Computed values

r2SCAN+rVV10 predicts that a Cl atom (bonded to Zr, and to Hf of the surface) of intact adsorbed ZrCl4 on HfO₂(-111) (monoclinic, fluorinated, F coverage 18.3 nm⁻²) (surface concentration Γ = 0.76 nm⁻²) (remark: the surface is metastable, as it has a lower form; partly dissociated, with a bond stretched by over 18%) has a d_Cl-Zr of 2.84 Å, a length of the Cl-Hf bond to the substrate of 2.53 Å and a height h above the top non-H atom of the adsorbate-free slab of 0.5 Å.